Calculated properties

| Crystal | Symmetry | Functional | Remark | Energy of mixing from La2Pd4AgGa3 and La2Pt4AgGa3 in the P-4m2 structure [meV/atom] |
|---|---|---|---|---|
| La₂Pd₃PtAgGa₃ | No. 8 | HSE06 | doubtful: it includes the strain energy of another functional's geometry | -2.188 |